When gaseous [(AlMe2Cl)2]⁻ (doublet, rearranged, anion of: chlorodimethylaluminium dimer) is calculated with ωB97X-D3(BJ), the net charge on each Al atom from Hirshfeld population analysis is 0.35 e, the net charge on each Cl atom from Hirshfeld population analysis is -0.32 e, the Hirshfeld atomic spin population of each Al is 0.33 and the Hirshfeld atomic spin population of each Cl is 0.05.